Computed values

Ca-Hf co-doped wurtzite Al0.67Sc0.33N with 8.33% Ca and 8.33% Hf on the cation sites, cell and ions relaxed to zero stress, one Al24Sc16Hf4Ca4N48 SQS cell, single ferroelectric domain by r2SCAN+rVV10 (remark: this method missed its lab check; uncertain, as one strain is very soft) => piezoelectric modulus d31 -19.8 pm/V, piezoelectric modulus d15 -2.0 pm/V
gas-phase dissociation P(CF3)2⁺ (rearranged) → P(CF3)⁺ (rearranged) + CF3 by ωB97M-V//ωB97X-D3(BJ) (remark: not checked against measurements) => dissociation energy D_0 2.41 eV
N substituting for O at the 180° domain wall on (100) in tetragonal PbTiO3, film lattice parameters a and b pinned to SrTiO3, defect charge -1, on site (0.5, 0.5, 0) of the non-polar prototype cell, one defect in every 65 Å² of wall plane, wall held planar throughout its motion by r2SCAN on r2SCAN+rVV10 geometries (remark: not checked against measurements) => domain-wall propagation barrier in the absence of the defect, at equal wall area 0.331 eV
the reaction SiI2CH3* → SiICH3* + I* on Cu(111) by RPBE//rev-vdW-DF2 (remark: not checked against measurements) => reaction energy with each species adsorbed separately 0.54 eV
tmm adsorbed on Mo(111), tmm: trimethylenemethane by optB88-vdW//rev-vdW-DF2 (remark: the same calculation in rev-vdW-DF2 missed its lab check) => formation energy ΔE_f with respect to gaseous CH4 and H2 2.21 eV
Ge(100)-(2×1) surface with every surface dimer terminated by one Cl per atom, etch step (*Ge)2GeCl2 → the surface without it + GeCl2(g) (GeCl2 leaving; once the site has reacted with 1 Cl2), lateral cell area of 1.28 nm² by rev-vdW-DF2//r2SCAN+rVV10 (remark: r2SCAN+rVV10 missed its lab check on desorption; includes the strain of a crowded layer) => net reaction energy after product desorption 0.30 eV, energy change on desorption of the gaseous product 0.25 eV
W (110), bare, reaction [C4H7O]* + Mo(PhEt)2 → [C4H7O]Mo(PhEt)* + PhEt (Mo(PhEt)2 = bis(ethylbenzene)molybdenum) at a full inhibitor layer of butanal (bound by butanal → C4H7O* + ½ H2; 4.0 per nm²), lateral cell area: 1.48 nm² by r2SCAN+rVV10 (remark: not checked against measurements) => E(adsorbed products) − E(separated reactants) 0.49 eV
an O vacancy with added F near the interface of amorphous SiO2 on amorphous InGaZnO4, 0.8 Å into the amorphous InGaZnO4 from interface 1 by hybrid DFT (HSE06) (remark: one site in one model; a lower structure may be missing; not checked against measurements) => E_reaction (passivation, F2 reservoir) at E_F = E_midgap of amorphous InGaZnO4, negative for exothermic -3.58 eV, energy change on passivation from HF, evolving 1/2 H2, with the Fermi level at midgap of amorphous InGaZnO4 (exothermic < 0) -0.67 eV
diffusion of the Mo self-interstitial in bulk tetragonal MoSi2 by DFT-PBEsol (remark: the same calculation in r2SCAN missed its lab check) => activation energy for migration 1.23 eV
SiF2I2* dissociation to SiFI2* + F* on Ni-terminated δ-Ni2Si(100) (cell axes ordered b < a < c) by r2SCAN+rVV10//rev-vdW-DF2 (remark: the same calculation in rev-vdW-DF2 missed its lab check; the path may rise further; only an estimate, as no saddle converged; further bonds break past the saddle) => activation energy (E_a) relative to the adsorbed reactant state 0.19 eV, E_TS − E(gas-phase reactant) -1.45 eV
dissociation of gaseous PbBr into Pb and Br atoms by PBE0-D3(BJ)//ωB97X-D3(BJ) (remark: not checked against measurements; an atom's spin-orbit lowering may be too small) => 0 K bond dissociation energy 2.88 eV
α-quartz SiO2, Cu–C complex (Cu_i–C_Si), charge +2, spin 1/2, about C1 symmetry, nucleus: O with 2 Si at 1.65 to 1.68 Å and 1 Cu at 2.14 Å, 2.14 Å from the atom with the most spin by PBEsol on HSE06 geometries => ¹⁷O isotropic hyperfine coupling constant -43.7 MHz, anisotropic ¹⁷O hyperfine coupling constant b (A∥ = a + 2b) -17.1 MHz, nuclear quadrupole coupling constant of ¹⁷O 4.78 MHz, site spin magnetisation (Voronoi-cell integration) 0.099 electrons
a single Ir adatom on Ir(111) with Ti in a quarter of its top layer by r2SCAN+rVV10 (remark: the added element's arrangement is assumed) => shortest distance to an Ir atom at the transition state of the lowest-barrier hop 2.40 Å, transition-state height above the clean surface's topmost atom, for the lowest-barrier hop 1.81 Å, QTAIM (Bader) charge at the saddle point of the lowest-barrier hop -0.26 e, magnitude of the adatom's Hirshfeld spin moment at the transition state of the lowest-barrier hop 1.26 μB
F_O defect in amorphous InGaZnO4, original local environment of the O site: 1 Zn at 1.97 Å, 1 Ga at 2.01 Å, 2 In at 2.11 and 2.54 Å by DFT (r2SCAN) (remark: a learned potential made the glass; not checked against measurements; one site in one model) => ΔE for filling V_O with ½F2 (q = 0 → +1, E_F = E_CBM, negative if favorable) -4.93 eV, ΔE for filling V_O with ½F2 (q = +2 → +1, E_F = E_CBM, negative if favorable) -4.92 eV
hydroxylated (0001) surface of α-Al2O3 with a bridging OH density of 15.3 nm⁻², reaction O-H* + W(NtBu)2(NMe2)2 → O-W(NtBu)2(NMe2)* + HNMe2 (first ligand exchange), 1.37 nm² slab cell by RPBE//r2SCAN+rVV10 (remark: not checked against measurements; includes a rearrangement after desorption; other bonds change too) => ΔE_des of the gaseous product -1.66 eV
4-layer stack of H-MoTe2 in AbA BcB CbC BaB stacking, bottom-up stacking notation, uppercase anions by DFT (LDA) (remark: not checked against measurements) => valence-band maximum (VBM) vs. vacuum above the slab -5.054 eV, energy of the conduction band bottom with the top-side vacuum level set to zero -4.291 eV